Q: What does HSE06 hybrid DFT give for the Zn(Si)–H(i) pair in diamond cubic Si (remark: shallow levels aren't counted)?
A: The highest stable charge is 0 e and the lowest stable charge is -1 e.

Task: estimate the HSE06 hybrid DFT result for the Mg(Hf)–V(O) pair in polar orthorhombic HfO2 (#29) (remark: the host may rearrange around Mg_Hf–v_O(+2); shallow levels aren't counted).
Answer: highest stable charge 2 e

Task: estimate the HSE06 hybrid DFT result for Cl on C's site next to P on C's site in 4H-SiC (P63mc) (remark: Cl_C–P_C(+4) may not be converged; shallow levels aren't counted).
Answer: highest stable charge 4 e

Task: estimate the HSE06 hybrid DFT result for the N(O)–Na(i) pair in alpha-quartz SiO2 (remark: shallow levels aren't counted).
Answer: highest stable charge 1 e

Q: What does HSE06 hybrid DFT give for the Mg(Ga)–Zn(Ga) pair in beta-Ga2O3 (remark: the host may rearrange around Mg_Ga–Zn_Ga(+1); shallow levels aren't counted)?
A: The highest stable charge is 1 e.

Q: What does HSE06 hybrid DFT give for the N(O)–H(i) pair in monoclinic ZrO2 (remark: N_O–H_i(+6) may not be converged; shallow levels aren't counted)?
A: The highest stable charge is 6 e.

Task: estimate the HSE06 hybrid DFT result for the Ga(Al)–V(Al) pair in theta-Al2O3 (remark: shallow levels aren't counted).
Answer: highest stable charge 1 e

Task: estimate the HSE06 hybrid DFT result for the Y(Zr)–H(i) pair in HfZrO4 (#7) (ordered alloy phase) (remark: shallow levels aren't counted).
Answer: highest stable charge 1 e and lowest stable charge -2 e

Q: What does HSE06 hybrid DFT give for the C(As)–V(B) pair in zinc blende BAs (remark: shallow levels aren't counted)?
A: The highest stable charge is 0 e and the lowest stable charge is -3 e.

Task: estimate the HSE06 hybrid DFT result for the V(O)–V(O) pair in tetragonal SnO (remark: shallow levels aren't counted).
Answer: highest stable charge 2 e and lowest stable charge 0 e

Task: estimate the HSE06 hybrid DFT result for the Mg(C)–V(C) pair in C (#227) (remark: shallow levels aren't counted).
Answer: highest stable charge 1 e

Q: What does HSE06 hybrid DFT give for the Ca(Al)–Zn(Al) pair in wurtzite AlN (remark: shallow levels aren't counted)?
A: The highest stable charge is 1 e and the lowest stable charge is -2 e.

Q: What does HSE06 hybrid DFT give for Al on Sc's site next to Mg on Sc's site in cubic Sc2O3 (Ia-3) (remark: the host may rearrange around Al_Sc–Mg_Sc(+2); shallow levels aren't counted)?
A: The highest stable charge is 2 e.

Q: What does HSE06 hybrid DFT give for the B(Si)–B(Si) pair in zircon-type HfSiO4 (remark: the host may rearrange around B_Si–B_Si(+1); a lower state of B_Si–B_Si(+1) may be missing; shallow levels aren't counted)?
A: The highest stable charge is 1 e.

Task: estimate the HSE06 hybrid DFT result for the V(S)–V(W) pair in 2H-WS2 (remark: shallow levels aren't counted).
Answer: highest stable charge 0 e and lowest stable charge -2 e

Q: What does HSE06 hybrid DFT give for N(O) in sinoite (Si2N2O) (remark: shallow levels aren't counted)?
A: The highest stable charge is 1 e and the lowest stable charge is -1 e.

Task: estimate the HSE06 hybrid DFT result for C on Ga's site next to C on Ga's site in wurtzite GaN (P63mc) (remark: shallow levels aren't counted).
Answer: highest stable charge 3 e and lowest stable charge -2 e

Q: What does HSE06 hybrid DFT give for the S(P)–H(i) pair in zinc blende GaP (remark: shallow levels aren't counted)?
A: The highest stable charge is 2 e and the lowest stable charge is 0 e.

Q: What does HSE06 hybrid DFT give for Se on S's site next to a vacancy of S in 2H-MoS2 (P63/mmc) (remark: shallow levels aren't counted)?
A: The highest stable charge is 0 e.